Calculated properties

Q: What does LDA give for K₃Na₃O₂S in Cm, #8?
A: The effective mass of electrons is 0.32 m0.

Task: estimate the r²SCAN result for intermetallic Hf₂ZrTa₃Mn₆ in Cmmm, #65.
Answer: lowest ω_opt(Γ) (< 0 if imaginary) 89.25 cm⁻¹

Q: What does GGA-PBEsol give for ordered Zr₁.₅Ti₀.₅BiAs in P3m1, #156 (remark: without LO-TO splitting)?
A: The highest phonon wavenumber at q = 0 (without LO–TO splitting) is 283 cm⁻¹.

Task: estimate the GGA-PBEsol result for Be₂Zn₃S₃Se₂ in R3m, #160.
Answer: volume per atom 18 Å³/atom

Task: estimate the HSE06 result for InB2P2Sb in P3m1.
Answer: incompressibility 98 GPa

Q: What does GGA-PBEsol give for ordered Cs₀.₂₅Rb₀.₅K₀.₂₅H in P4/mmm, #123?
A: The formation enthalpy is -0.2 eV atom⁻¹.

Q: What does AM05 give for ordered Cd₀.₄Zn₀.₆Te in I-4m2, #119 (+2.4% shear strain between [100] and [001])?
A: The strain-induced change in total energy is 1.391 meV/atom and the shearing stress (τ) is 0.557 GPa.

Task: estimate the HSE06 result for rutile hafnium(IV) oxide in P4₂/mnm, #136.
Answer: calculated band gap Eg 5.6 eV
In experiments on HfO2 (phase not stated), the band gap is 5.68 eV (approximate value).

Task: estimate the r²SCAN result for the barium bismuth tantalum oxide Ba₂BiTaO₆ in C2/m, #12 (+2% biaxial strain in the (100) plane).
Answer: strain-induced change in total energy 10.75 meV/atom and mean in-plane stress (negative in compression) 5.270 GPa

Task: estimate the mBEEF result for SrCuBi in I41md (remark: doubtful: it includes the strain energy of another functional's geometry).
Answer: formation enthalpy -0.6 eV atom⁻¹

Task: estimate the GGA-PBEsol result for Mg₂Y₂Au₂AgZn in P-4m2, #115 (remark: without LO-TO splitting).
Answer: highest phonon wavenumber at q = 0 (without LO–TO splitting) 223 cm⁻¹

Task: estimate the r²SCAN+D4 result for ordered Cs₀.₂₅K₀.₇₅Cl in Cmmm, #65 (+4.5% biaxial strain in the (010) plane).
Answer: volume per atom 36 Å³/atom

Task: estimate the r²SCAN result for K₂SeI₄ in I4/mmm, #139 (+3.38% shear strain between [001] and [110]).
Answer: lowest ω_opt(Γ) (< 0 if imaginary) 30.39 cm⁻¹, mean high-frequency relative permittivity 4.077 and long-wavelength index of refraction (isotropic average) 2.019

Task: estimate the GGA-PBEsol result for Co2PdPt5 in I4/mmm (+2.4% uniaxial strain along [001], other dimensions held).
Answer: net spin moment 0.7 μB/atom

Task: estimate the GGA-PBEsol result for intermetallic MgMnAl in Pmmm, #47.
Answer: a-axis lattice constant 2.812 Å, b lattice parameter 4.144 Å, c 4.668 Å, theoretical density 3.242 g/cm3, mean NN distance 2.578 Å and average distance d_avg from Mn to the 10 nearest atoms 2.654 Å

Q: What does HSE06 give for Ga (elemental gallium) in Cmcm, #63?
A: The density of states within about 0.2 eV of the Fermi energy is 0.322 states/eV per atom and the avg. Fermi velocity vF is 14.96 10⁵ m/s.

Task: estimate the r²SCAN result for the yttrium copper tungsten oxide YCuW₂O₈ in P-1, #2.
Answer: lowest ω_opt(Γ) (< 0 if imaginary) 45.68 cm⁻¹

Q: What does HSE06 give for BaPt3Ag2 in P6/mmm?
A: The density of states within about 0.2 eV of the Fermi energy is 0.250 states/eV per atom.

Task: estimate the PBEsol+SOC result for rock-salt PbSe in Fm-3m (at 4 GPa).
Answer: calculated band gap Eg 0.2 eV
Measurements on PbSe (Fm-3m) at ambient pressure find a band gap of 0.27 eV (approximate).

Q: What does GGA-PBEsol give for ZrSi₂CGe₂ in Imm2, #44 (+1.5% biaxial strain in the (100) plane)?
A: The density of states within about 0.2 eV of the Fermi energy is 0.324 states/eV per atom and the mean in-plane stress (negative in compression) is 3.547 GPa.

Q: What does EAM (force field) give for intermetallic Ni₅Al₂ in R-3m, #166?
A: The lowest ω_opt(Γ) (< 0 if imaginary) is 114.2 cm⁻¹.

Q: What does LAK give for SrRuGe3 in I4mm?
A: The volume per atom is 21 Å³/atom.

Q: What does r²SCAN+SOC give for intermetallic Sr₂CdIn₃ in Cm, #8?
A: The volume per atom is 29 Å³/atom.

Task: estimate the HSE06 result for ordered Sn₀.₅Si₀.₁₂₅Ge₀.₃₇₅ in Pmm2, #25 (+6.75% shear strain between [001] and [100]).
Answer: density of states within about 0.2 eV of the Fermi energy 0.050 states/eV per atom, strain-induced change in total energy 16.81 meV/atom and shearing stress (τ) 2.772 GPa

Task: estimate the r²SCAN result for Ga₃AlBP₅ in Imm2, #44 (remark: without LO-TO splitting).
Answer: highest phonon wavenumber at q = 0 (without LO–TO splitting) 634 cm⁻¹

Task: estimate the HSE06+D3(BJ) result for HfZr₂Se₃Te₃ in P3m1, #156 (at 4.5 GPa).
Answer: volume per atom 24 Å³/atom

Task: estimate the HSE12 result for intermetallic Sc₃WRu₄ in P4/mmm, #123.
Answer: volume per atom 16 Å³/atom

Task: estimate the r²SCAN result for the beryllium mercury zinc sulfide BeHgZnS₃ in Imm2, #44 (-1.5% biaxial strain in the (100) plane).
Answer: strain-induced change in total energy 4.004 meV/atom and mean in-plane stress (negative in compression) -2.194 GPa

Task: estimate the HISS+SOC result for Mg6RhAg in I4/mmm.
Answer: calculated band gap Eg 0.0 eV

Q: What does HSE06 give for the cobalt nickel silicide CoNi₃Si₈ in Pm-3m, #221 (-2.25% uniaxial strain along [110])?
A: The calculated band gap Eg is 0.0 eV.

Q: What does PET-OMat-S (machine-learned potential) give for CaLa2CuAl3Ge2 in Amm2?
A: The volume per atom is 22 Å³/atom.

Task: estimate the HISS result for Cs3La3S3Te2Se in Cm.
Answer: transverse sound velocity vt of the polycrystalline aggregate 2.016 km s⁻¹ and Debye temperature from elastic constants 201.2 K